First-principles data

DFT-r2SCAN run on NaB3O5 (space group Pna2_1, no. 33) finished: NN B–O separation = 1.35 angstrom, NN Na–O separation = 2.24 angstrom